With ωB97X-D3(BJ), we obtain for the gas-phase oxidative addition Ir(C2H4)(acac) + CH4 → IrH(C2H4)(acac)(CH3) (acac: acetylacetonate) a reaction entropy at 298 K and 1 bar of -131.7 J/(mol K) and a zero-point contribution to the reaction enthalpy of 3.7 kJ/mol.
Calculations on the gas-phase ligand exchange MoH2(EtCp)2 + AlH3 → MoH3(EtCp) + AlH2(EtCp) with ωB97X-D3(BJ) yield a reaction entropy at 298 K and 1 bar of 88.3 J/(mol K) and a zero-point contribution to the reaction enthalpy of -8.6 kJ/mol.
Calculations on the gas-phase abstraction Ta((CH3)3CN)(N(CH3)2)3 + OH → Ta(CH3C(CH2)(CH3)N)(N(CH3)2)3 + H2O with ωB97X-D3(BJ) yield a reaction entropy at 298 K and 1 bar of 25.5 J/(mol K) and a zero-point contribution to the reaction enthalpy of -5.1 kJ/mol.
With ωB97X-D3(BJ), we obtain for the bimolecular gas-phase abstraction step CF3 + SiCl(CH3)3 → CHF3 + SiCl(CH2)(CH3)2 a reaction entropy at 298 K and 1 bar of 12.9 J/(mol K) and a zero-point contribution to the reaction enthalpy of -1.2 kJ/mol.